Computed values

## LaIrGe (space group P63/mmc), point defect Vac_Ge[0], periodic cell with 24 atoms
HSE06 hybrid DFT results
D(E) averaged from about 0.4 eV below to about 0.4 eV above E_F: 0.616 states/eV per atom

## corundum-type V2O3 (space group R-3c)
DFT (PBEsol) results
D(E) averaged from about 0.4 eV below to about 0.4 eV above E_F: 0.514 states/eV per atom
spin polarization near the Fermi level: 22.58 %
max. atomic spin moment m_s: 0.868 Bohr magnetons
observed: ordered moment 1.2 μB (for V)

## YNbN2 (space group Pnma), point defect Vac_N[0] (next to 2 Nb), periodic cell with 32 atoms
r2SCAN meta-GGA results
D(E) averaged from about 0.4 eV below to about 0.4 eV above E_F: 0.320 states/eV per atom

## Ca2BiSb2 (space group C2/m)
mBEEF results
D(E) averaged from about 0.4 eV below to about 0.4 eV above E_F: 0.405 states/eV per atom

## Nb2AlC MAX phase, point defect Ca_Nb, 1 in every 16 substituted
TM results
D(E) averaged from about 0.4 eV below to about 0.4 eV above E_F: 0.361 states/eV per atom

## ScRu2Ga2 (space group P4/mbm), point defect Sc_Ga[0], periodic cell with 30 atoms
EV93 results
D(E) averaged from about 0.4 eV below to about 0.4 eV above E_F: 0.449 states/eV per atom

## FeNi2S4 (space group I41/amd), point defect Mn_Ni, 1 in every 8 substituted
r2SCAN meta-GGA results
remark: doubtful
D(E) averaged from about 0.4 eV below to about 0.4 eV above E_F: 0.407 states/eV per atom
spin polarization near the Fermi level: -32.01 %
net spin magnetic moment per cell: 7.939 Bohr magnetons
max. atomic spin moment m_s: 3.094 Bohr magnetons

## LaAgAl4Ge2 (space group R-3m)
WC results
D(E) averaged from about 0.4 eV below to about 0.4 eV above E_F: 0.265 states/eV per atom